Simulation summary

| formula | symmetry | system | functional | remark | result |
|---|---|---|---|---|---|
| Sc3RhCo2 | I4/mmm, #139 | at 3 GPa | DFT-r2SCAN | - | average volume per atom 15.6 Å3/atom |
| HgGaN3O6 | R3, #146 | - | DFT-HSE06 | doubtful | hole effective mass (harmonic mean over directions) 1.389 m0 |
| CaAg2Se2 | P-3m1, #164 | - | PET-OMAD-S (machine-learned potential) | - | average volume per atom 22.2 Å3/atom |
| LuScNb2Si2 | Ima2, #46 | - | SevenNet-0 (machine-learned potential) | doubtful: it relaxed to a cell whose proportions differ from the given one's by over 8% | average volume per atom 19.2 Å3/atom |
| AuGaS2 | I-42d, #122 | - | DFT-PBEsol | - | softest optical mode frequency at q = 0 (negative if unstable) -39.54 cm-1 |
| SbSeBr | P63mc, #186 | same cell size and shape as SbSeCl | rev-vdW-DF2 | - | Voigt–Reuss–Hill shear modulus 17.96 GPa; Young's modulus E in the Hill approximation 46.66 GPa; second-order elastic constant C11 64.49 GPa; second-order elastic constant C12 31.02 GPa; second-order elastic constant C13 26.65 GPa |
| Sr2ScTaO6 | P4/mmm, #123 | - | DFT-PBEsol | - | computed VBM–CBM gap 1.40 eV |
| Hf3ZrO8 | P-4m2 | -1% biaxial strain in the (110) plane | optB88-vdW | - | strain-induced change in total energy 2.998 meV atom⁻¹; mean in-plane stress (negative in compression) -4.476 GPa |
| BaAu5 | P6/mmm, #191 | - | DFT-PBEsol | without LO-TO splitting | highest Γ-point phonon frequency 148 cm-1 |
| Hf8Pt | I4/mmm | - | r2SCAN+D3(BJ)-ATM | - | DOS near EF (about ±0.2 eV) 1.339 states/eV per atom |
| MnTaSe3 | P21/m, #11 | at 4 GPa | HSEsol | - | computed VBM–CBM gap 0.00 eV |
| YAg2Ga2 | I4/mmm, #139 | - | DFT-PBEsol | - | average volume per atom 19.0 Å3/atom |